Computed values

- a regular Si-Si bond near the interface of SiO2 on Si(001) (model 3), 1.6 Å into the Si from interface 1, total charge 0, reaction: Si-Si + H2O → Si-OH + H-Si: HISS (remark: one path at one site in one model; may include a change elsewhere in the stack; not checked against measurements) initial-state energy relative to the isolated neutral site and gas-phase H2O 0.16 eV, transition-state energy relative to the isolated neutral site and gas-phase H2O 3.28 eV, EFS − E(site⁰) − E(H2O, gas) -0.21 eV
- regular C–C bond in the near-interface region of SiO2-covered 4H-SiC polar surfaces (structural model 4), 1.1 Å into the 4H-SiC from interface 1, the Si face, (0001), of 4H-SiC against SiO2, total charge 0, reaction: C-C + H2O → C-OH + H-C: HSE06 (remark: one path at one site in one model; not checked against measurements) initial-state energy relative to the isolated neutral site and gas-phase H2O 0.29 eV, transition-state energy relative to the isolated neutral site and gas-phase H2O 3.79 eV, EFS − E(site⁰) − E(H2O, gas) 1.86 eV
- vacant O site near the interface of SiO2 on the (001) surface of Si0.75Ge0.25 strained to Si, 0.9 Å into the Si0.75Ge0.25 from interface 1, total charge 0, reaction: Si-Si + H2O → Si-OH + H-Si: HISS (remark: one path at one site in one model; not checked against measurements) initial-state energy relative to the isolated neutral site and gas-phase H2O -0.09 eV, transition-state energy relative to the isolated neutral site and gas-phase H2O 0.94 eV, EFS − E(site⁰) − E(H2O, gas) -0.86 eV